Calculated properties

reaction MoHCp(CO)3* → MoCp(CO)3* + H* on Mo(110) precovered with 11.4 O per nm², 1.75 nm² cell
functional: rev-vdW-DF2
remark: the layer has a lower arrangement that the search missed
d_TS(Mo-H), breaking bond: 3.38 angstrom
magnitude of the TS imaginary frequency with the slab atoms held fixed: 386 cm-1
net Bader charge of the adsorbate at the transition state: -1.38 e
ΔZPE‡ (forward): 0.00 eV